LC-ωPBE-D3(BJ)/SMD//B3LYP-D4 with no outer waters gives the formation of [Ce(HO2)3(H2O)3] and 2 H2O from [Ce(HO2)2(H2O)5]⁺ and HO2⁻ in aqueous solution (ligand, in any protonation state: peroxide) (remark: the same calculation in ωB97M-V/SMD missed its lab check; the method's mean absolute error on like measurements is 8.8 log units) a binding constant expressed as log10 K at 25 °C of 10.0. PBE0-D3(BJ)/SMD//B3LYP-D4 with no outer waters gives the aqueous-phase ligand exchange [Co(H2O)6]²⁺ + C2H3O2⁻ → [Co(C2H3O2)(H2O)5]⁺ + H2O (ligand, in any protonation state: acetate) (remark: the same calculation in ωB97M-V/SMD missed its lab check; the method's mean absolute error on like measurements is 8.8 log units) a binding constant expressed as log10 K at 25 °C of 7.7. PBE0-D3(BJ)/SMD//B3LYP-D4 with no outer waters gives [ScF2(H2O)4]⁺ + F⁻ ⇌ [ScF3(H2O)3] + H2O in water (remark: the same calculation in ωB97M-V/SMD missed its lab check; the method's mean absolute error on like measurements is 8.8 log units) a binding constant expressed as log10 K at 25 °C of 19.0. r²SCAN-D4/SMD//B3LYP-D4 with 12 explicit outer waters predicts that the formation of [Cr(HO2)3(H2O)3] from [Cr(HO2)2(H2O)4]⁺ and HO2⁻ in aqueous solution with loss of H2O (ligand, in any protonation state: peroxide) (remark: the same calculation in ωB97M-V/SMD missed its lab check; the method's mean absolute error on like measurements is 1.9 log units) has a binding constant expressed as log10 K at 25 °C of 3.9. LC-ωPBE-D3(BJ)/SMD//B3LYP-D4 with no outer waters gives the aqueous equilibrium [RuF3(H2O)3] + F⁻ ⇌ [RuF4(H2O)2]⁻ + H2O (remark: the same calculation in ωB97M-V/SMD missed its lab check; the method's mean absolute error on like measurements is 8.8 log units) a binding constant expressed as log10 K at 25 °C of 11.8. ωB97M-V/C-PCM//B3LYP-D4 with no outer waters predicts that the aqueous equilibrium [CeF5]²⁻ + F⁻ ⇌ [CeF6]³⁻ (remark: the same calculation in ωB97M-V/SMD missed its lab check) has a binding constant expressed as log10 K at 25 °C of 9.4. ωB97M-V/C-PCM//B3LYP-D4 with no outer waters gives the aqueous equilibrium [Ru(H2O)6]³⁺ + NH2OH ⇌ [Ru(NH2OH)(H2O)5]³⁺ + H2O (ligand, in any protonation state: hydroxylamine) (remark: the same calculation in ωB97M-V/SMD missed its lab check) a binding constant expressed as log10 K at 25 °C of 11.7. PBE0-D3(BJ)/SMD//B3LYP-D4 with no outer waters predicts that the aqueous-phase ligand exchange [Ba(H2O)9]²⁺ + NO3⁻ → [Ba(NO3)(H2O)8]⁺ + H2O (ligand, in any protonation state: nitrate) (remark: the same calculation in ωB97M-V/SMD missed its lab check; the method's mean absolute error on like measurements is 8.8 log units) has a binding constant expressed as log10 K at 25 °C of -0.3.